DFT results

Compound & System & Method & Remark & Thermochemical threshold E$_{th}$(0 K) [eV] \\
\hline
gas-phase dissociative ionization e⁻ + CoCp(C4H6) → CoCp + 1,3-C4H6⁺ + 2 e⁻ & ligand: butadiene & r2SCAN-D4//ωB97X-D3(BJ) & not checked against measurements & 11.76 \\